{"compound": "Ti2TaPt5", "space_group": "Ibam", "method": "r2SCAN", "reflectance (λ = 450 nm) [%]": 54, "reflectance (λ = 550 nm) [%]": 51, "reflectance (λ = 633 nm) [%]": 51, "reflectance (λ = 650 nm) [%]": 51}
{"compound": "tetragonal ordered RhIn₀.₂Ga₀.₈", "space_group": "P4/mmm", "method": "r2SCAN", "reflectance (λ = 450 nm) [%]": 46, "reflectance (λ = 550 nm) [%]": 47, "reflectance (λ = 633 nm) [%]": 46, "reflectance (λ = 650 nm) [%]": 46}